Computed values

Calculations on CoNiSnZn in F4̄3m with DFT (r2SCAN) yield a local magnetic moment on Co of 1.33 Bohr magnetons and a local magnetic moment on Ni of 0.28 Bohr magnetons.
With DFT (r2SCAN), we obtain for ScTi2W in P4/mmm a local magnetic moment on Sc of 0.48 Bohr magnetons, a local magnetic moment on Ti of 0.36 Bohr magnetons and a local magnetic moment on W of -0.18 Bohr magnetons.